Task: estimate the DFT-LDA result for a two-dimensional structure of ordered SnS$_{1.5}$Se$_{0.5}$ (uniaxial Δa/a$_0$ = +3%, with a the shortest lattice vector).
Answer: ionisation energy 6.6 eV